{"formula": "reaction N2H4* → 2 NH2* on Ru(10-15) precovered with 2.4 Me-amd per nm²", "case": "1.69 nm² cell, Me-amd: N,N'-dimethylacetamidinate", "xc": "harmonic transition-state theory on rev-vdW-DF2", "remark": "this method missed its lab check on clean surfaces' barriers", "log10(k_1/s⁻¹), forward step, T = 200 °C": 10.2, "log10(k_1/s⁻¹), forward step, T = 300 °C": 10.7, "log10(k_1/s⁻¹), forward step, T = 400 °C": 11.1, "log10(k_rev/s⁻¹) at 300 °C, per site at unit coverages": -8.9}